First-principles data

When Si: silicon with 3 As added and 4 Si removed, in charge state +1, structure 1455d5 is calculated with PBEsol, the energy relative to the initial configuration is -0.48 eV.